First-principles data

With r2SCAN+rVV10, we obtain for a 2D slab of Bi1 Sb1 Se1 Te2 (2L, θ = 180°, Te atop Se) a bilayer E_bind per unit area of 0.292 J/m².

With PBEsol+D4, we obtain for a sheet of InGaTe2 (two layers, parallel, Te over Te) a bilayer E_bind per unit area of 0.209 J/m².

Calculations on a 2D slab of S1 Se1 Sn1 (2L, θ = 180°, S atop Se) with PET-OMAD-S+D3(BJ) (machine-learned potential) yield a bilayer E_bind per unit area of 0.317 J/m².

Calculations on a 2D slab of Bi1 Sb1 Sn1 Te4 (bilayer, parallel stacking, Te above subsurface Te) with rev-vdW-DF2 (remark: doubtful) yield a bilayer E_bind per unit area of 0.339 J/m².